{"formula": "Al5 Ga1 Mn4", "sg": "C2/m", "xc": "AM05", "density of states within about 0.2 eV of the Fermi level [states/eV per atom]": 0.599, "spin polarisation near the Fermi level [%]": -26.95, "largest spin moment on one atom [μB]": 2.456}
{"formula": "B1 Mg2 Pd2 Pt4", "case": "(101)-cut slab, ~9 Å slab cut parallel to the {111} planes of the cubic parent structure", "xc": "DFT (r2SCAN)", "remark": "doubtful", "density of states within about 0.2 eV of the Fermi level [states/eV per atom]": 0.520}
{"formula": "Au1 Ni3 Sb8", "sg": "R-3", "case": "(0001)-oriented surface, slab thickness = 10.9 Å", "xc": "hybrid DFT (HSE06)", "density of states within about 0.2 eV of the Fermi level [states/eV per atom]": 0.477}
{"formula": "La2 N1 Te1", "sg": "P4/nmm", "case": "(001)-oriented surface, slab thickness = 9.3 Å", "xc": "rMS-RPBEl", "density of states within about 0.2 eV of the Fermi level [states/eV per atom]": 0.469}
{"formula": "C5 Zr6", "sg": "C2/m", "case": "(110)-oriented surface, slab thickness = 4.7 Å", "xc": "DFT (PBEsol)", "density of states within about 0.2 eV of the Fermi level [states/eV per atom]": 0.768}
{"formula": "C4 Mo1 Ti3", "sg": "R-3m", "case": "(11-20)-oriented surface, slab thickness = 7.6 Å", "xc": "HSEsol", "density of states within about 0.2 eV of the Fermi level [states/eV per atom]": 0.252}
{"formula": "Au4 Ba1 Sr1", "sg": "P6/mmm", "xc": "DFT (LDA)", "density of states within about 0.2 eV of the Fermi level [states/eV per atom]": 0.333}
{"formula": "ScTa2Ru", "sg": "Immm", "case": "(100) surface, 9.5 Å film", "xc": "DFT (r2SCAN)", "density of states within about 0.2 eV of the Fermi level [states/eV per atom]": 1.002}
{"formula": "Co3 Fe4 Ni2 Pt1", "sg": "P4mm", "case": "(110)-oriented surface, slab thickness = 8.0 Å", "xc": "WC", "density of states within about 0.2 eV of the Fermi level [states/eV per atom]": 0.782, "spin polarisation near the Fermi level [%]": -58.77, "largest spin moment on one atom [μB]": 2.971}
{"formula": "Al2 Cu1", "sg": "P21/m", "case": "(010)-oriented surface, slab thickness = 5.6 Å", "xc": "DFT (PBEsol)", "density of states within about 0.2 eV of the Fermi level [states/eV per atom]": 0.402}
{"formula": "Fe4 Hf3 Zr1", "sg": "P4/mmm", "case": "(110)-oriented surface, slab thickness = 8.8 Å", "xc": "DFT (r2SCAN)", "remark": "doubtful", "density of states within about 0.2 eV of the Fermi level [states/eV per atom]": 0.823}
{"formula": "La3 Ni1 Sn1", "sg": "P63/mmc", "xc": "hybrid DFT (HSE06)", "density of states within about 0.2 eV of the Fermi level [states/eV per atom]": 0.764}
{"formula": "Cu2 Hf1", "sg": "P6/mmm", "case": "(11-20)-oriented surface, slab thickness = 8.4 Å", "xc": "vdW-DF3-opt2", "remark": "doubtful", "density of states within about 0.2 eV of the Fermi level [states/eV per atom]": 0.822}
{"formula": "Ir1 Si2 Ti2", "sg": "C2/m", "xc": "r²SCAN+SOC", "density of states within about 0.2 eV of the Fermi level [states/eV per atom]": 0.625}
{"formula": "Ba1 Ge2 Mg2", "sg": "I4/mmm", "xc": "OFR2", "density of states within about 0.2 eV of the Fermi level [states/eV per atom]": 0.278}
{"formula": "Ru3 V1", "sg": "P63/mmc", "case": "(10-10)-oriented surface, slab thickness = 4.7 Å", "xc": "DFT (PBEsol)", "density of states within about 0.2 eV of the Fermi level [states/eV per atom]": 1.460}